PtIr3La2Sb4 (space group P-4m2, no. 115) by DFT (r2SCAN) -> Im ε_inter at ħω = 3 eV 10, Im ε_inter at ħω = 5 eV 8.5
K2In3GaI6 (space group C2/m) by r2SCAN+rVV10 -> Ga–I nearest-neighbor distance 3.28 Å, In–I nearest-neighbor distance 3.42 Å, K–I nearest-neighbor distance 3.44 Å
CrBaCsO4 (space group P2_1/m, no. 11) by r2SCAN+U -> convex hull distance ΔE_hull 44 meV per atom, D_calc 4.32 g/cc
SrRh3Sb2 (space group C2/m) by DFT (r2SCAN) -> average volume of strontium atoms by Bader partitioning 17.7 Å3, average volume of rhodium atoms by Bader partitioning 19.9 Å3, average volume of antimony atoms by Bader partitioning 21.8 Å3
Fr3Hg2F7 (space group I4/mmm) by DFT (r2SCAN) -> average Bader charge of Fr 0.93 e, average Bader charge of Hg 1.29 e, average Bader charge of F -0.77 e
CeCr2B6 (space group Immm) by DFT (r2SCAN) -> DOS at E_F 0.32 per eV per atom
Al2GaPt4Y (space group R-3m, no. 166) by DFT (r2SCAN) -> DOS at E_F with SOC 0.21 per eV per atom
Sc3Pd3Zn2 (space group P63/mcm) by DFT (r2SCAN) -> Im ε_inter at ħω = 0.5 eV 81, Im ε_inter at ħω = 0.75 eV 68, Im ε_inter at ħω = 1 eV 53, Im ε_inter at ħω = 1.25 eV 34, Im ε_inter at ħω = 1.5 eV 23, Im ε_inter at ħω = 2 eV 12
Y5PtAu4 (space group P4/mmm) by DFT (r2SCAN) -> enthalpy of formation -0.99 eV/atom
KGaGeO4 (space group P31c) by DFT (r2SCAN) -> average volume of potassium atoms by Bader partitioning 20.2 Å3, average volume of gallium atoms by Bader partitioning 8.9 Å3, average volume of germanium atoms by Bader partitioning 7.9 Å3, average volume of oxygen atoms by Bader partitioning 17.5 Å3
Ir4VMg3 (space group P4/mmm, no. 123), 193Ir Mössbauer resonance by DFT (r2SCAN) -> chemical isomer shift of Ir relative to iridium metal 0.25 mm/s
Rb5(HF2)F4·2H2O (space group Pccn, no. 56) by DFT (r2SCAN) -> average volume of rubidium atoms by Bader partitioning 25.7 Å3, average volume of oxygen atoms by Bader partitioning 19.4 Å3, average volume of hydrogen atoms by Bader partitioning 1.4 Å3, average volume of fluorine atoms by Bader partitioning 17.8 Å3
In3AgSr (space group I4mm, no. 107) by DFT (r2SCAN) -> average Bader charge of Sr 1.41 e, average Bader charge of Ag -0.75 e, average Bader charge of In -0.22 e
GaIn3Zn4Ba2 (space group P-4m2, no. 115) by DFT (r2SCAN) -> 5p-projected electron count per In site in the occupied bands 3.1, DOS-weighted average of E − E_F over occupied In 5p states -2.07 eV, 4s-projected electron count per Ga site in the occupied bands 1.5, DOS-weighted average of E − E_F over occupied Ga 4s states -5.67 eV, 4p-projected electron count per Ga site in the occupied bands 2.7, DOS-weighted average of E − E_F over occupied Ga 4p states -2.30 eV
CaRbIBr2 (space group P4mm, no. 99) by r2SCAN+rVV10 -> electric field gradient V_zz at Br 8.22 ×10²¹ V/m², asymmetry parameter of the electric field gradient at Br 0.06, Br quadrupolar coupling magnitude 61.3 MHz, position of the highest-frequency peak in the bromine NQR spectrum 30.7 MHz
Mg2CoAuN (space group P4/mmm) by DFT (r2SCAN) -> bare Drude plasma energy 4.38 eV, smallest principal value of unscreened ħω_p 2.53 eV, lowest bulk plasmon energy 5.03 eV, −ε′/ε″ (633 nm) 0.27, solar absorptivity of the opaque material 39 %, visible light transmittance of a 10 nm film 25 %